First-principles data

Na2In2Bi2Sb5As (#31) by AMSET without the carriers' screening of phonons (r2SCAN's bands fitted to HSE06's, with spin-orbit coupling) => electron mobility at n = 10¹⁹ cm⁻³ and 600 K (AMSET) 35 cm²/(V s)
Sn2GeTe3 (#62) by AMSET without the carriers' screening of phonons (r2SCAN's bands fitted to HSE06's, with spin-orbit coupling) => electron mobility at n = 10¹⁹ cm⁻³ and 600 K (AMSET) 82 cm²/(V s)